Calculated properties

Ru (Fm-3m), under a constant hydrostatic tension of 2 GPa, in shear on (111) along [11-2], other stresses relaxed, stress and strain counted from the hydrostatic state by r²SCAN (remark: past the first instability in r2SCAN) -> smallest ruthenium–ruthenium separation at maximum stress between atoms that were neighbours at zero strain 2.63 Å, longest Ru–Ru bond length at peak stress (bonds as defined in the unstrained crystal) 2.98 Å